Computed values

Task: estimate the PBEsol result for the (100) surface of Ag2MgGeS4 (I-4) (film thickness 14.1 Å).
Answer: surface energy 0.6 J/m²

Q: What does HSE06 give for CaIn2O4 (Cmcm)?
A: The theoretical widest gap near the Fermi level is 3.195 eV and the theoretical gap between filled and empty levels is 3.195 eV.
Experimentally, CaIn2O4 (Pnma) has a band gap of 3.2 eV (powder, approximate, RuO2-loaded photocatalyst).

Task: estimate the SevenNet-0 (machine-learned potential) result for In6Co4Ca (I-42m).
Answer: shear modulus (Hill average) 15.44 GPa, Young's modulus (Hill average) 42.73 GPa, elastic constant C11 88.46 GPa, elastic constant C12 42.06 GPa, elastic constant C13 53.73 GPa and elastic constant C33 73.88 GPa

Task: estimate the r2SCAN+SOC result for neutral antisite Ti on the Nb sublattice in AlRu4Nb2Ti (R-3m) (32-atom supercell).
Answer: density of states within about 0.4 eV of the Fermi level 0.434 states/eV per atom